Computed values

compound	space group	method	result
monoclinic Pr4(SeO3)2(SeO4)F6	C2/c, No. 15	r²SCAN	electron density of states mass 3.4 m_e; effective density of conduction states at 300 K 1.6e+20 per cm³; distance to the next conduction band 0.31 eV; hole mass 4.7 m_e; hole density of states mass 5.3 m_e; effective density of valence states at 300 K 3e+20 per cm³
monoclinic CsFeScF6	C2, No. 5	r2SCAN+U	electron density of states mass 14 m_e; effective density of conduction states at 300 K 1.3e+21 per cm³; distance to the next conduction band of its spin 0.15 eV; distance to the conduction bottom of the other spin 0.07 eV; hole density of states mass 31 m_e; effective density of valence states at 300 K 4.4e+21 per cm³
orthorhombic BaH2P2O6·2H2O	C222_1, No. 20	r²SCAN	electron density of states mass 0.99 m_e; effective density of conduction states at 300 K 2.5e+19 per cm³; distance to the next conduction band 0.23 eV; hole mass 2.9 m_e; hole density of states mass 11 m_e; effective density of valence states at 300 K 9.4e+20 per cm³
orthorhombic Sr2EuFeO5	Fmmm, No. 69	r2SCAN+U	electron density of states mass 12 m_e; effective density of conduction states at 300 K 1e+21 per cm³; distance to the next conduction band of its spin 0.08 eV; hole mass 2.8 m_e; hole density of states mass 2.3 m_e; effective density of valence states at 300 K 8.9e+19 per cm³